a Si dangling bond (backed by three Si) near the interface of SiO2 on Si0.75Ge0.25(001) strained to Si, 0.8 Å into the Si0.75Ge0.25 from interface 2, total charge 0, reaction: Si• + NH3 → Si-NH2 + H by HISS (remark: one path at one site in one model; the bonds that change differ from those named; the released atom ends up bonded, not free; the products have a lower arrangement; not checked against measurements) → energy of the reaction-path end point relative to the neutral dangling bond and NH3 at infinite separation 0.61 eV